First-principles data

One impact of a neutral 50 eV Ar atom on amorphous SiO2 with 1.4 free OH per nm² (incident at 30° from the normal, on a line that passes 1.65 Å from O 0.6 Å below the top and 1.90 Å from Si 1.2 Å below the top, slab at 0 K, at the moment of the greatest force on the projectile) was studied in PBEsol on r2SCAN geometries (remark: not checked against measurements; one trajectory, not a mean; a learned potential made the glass), where its potential energy change ΔE_pot from the resting slab and far-off projectile equals 21.58 eV.
the gas-phase protolysis SiHCl(CH3)2 + H2 → SiH2ClCH3 + CH4 was studied in ωB97X-D3(BJ), where its Δ‡S at 298 K and 1 bar (singlet PES, referenced to separated reactants) equals -118.1 J/(mol K) and its ΔE_ZPE (singlet TS minus separated reactants) equals 13.8 kJ mol⁻¹.